* Ti2MoN3 [P-3m1, No. 164], 10 GPa: PBEsol volume 9.2 Å³/atom
* ordered CuIn0.5Al0.5Se2 [I-4, No. 82], -3% strain applied along the [100] axis: PET-OMat-S (machine-learned potential) volume 23.5 Å³/atom